First-principles data

tetragonal PdFe2CoNi in P4mm by PET-OMat-S (machine-learned potential) → elastic stiffness c44 101.9 GPa, Poisson's ratio (Voigt–Reuss–Hill average) 0.353, polycrystalline longitudinal elastic wave velocity vl 5.079 km s⁻¹, transverse sound velocity vt of the polycrystalline aggregate 2.418 km s⁻¹, Debye temperature derived from elastic moduli 351.2 K
orthorhombic Mo3WTe8 in Imm2, +1.5% (010) biaxial strain by r2SCAN+rVV10 → calculated band gap Eg 0.72 eV